Calculated properties

Calculations on NdAgAs2 in P4/nmm with DFT (r2SCAN) yield an energy of formation of -0.89 eV per atom.

Calculations on Ti2RhPt in P4/mmm with DFT (r2SCAN) yield an energy of formation of -0.89 eV per atom.

Calculations on Cs2Na(CO3)2 in R-3m with DFT (r2SCAN) yield an energy of formation of -1.71 eV per atom.

Calculations on Fr2PtO2 in I4/mmm with r²SCAN+rVV10 yield an energy of formation of -1.13 eV per atom.

Calculations on Hf2SiAsTe2 in P-4m2 with r²SCAN+rVV10 yield an energy of formation of -0.85 eV per atom.

Calculations on CaPmReN4 in P21/m with DFT (r2SCAN) yield an energy of formation of -1.04 eV per atom.

Calculations on CaLa3Ru in P1 with DFT (r2SCAN) yield an energy of formation of -0.18 eV per atom.

With DFT (r2SCAN), we obtain for double perovskite LiLa2IrO6 an energy of formation of -2.58 eV per atom.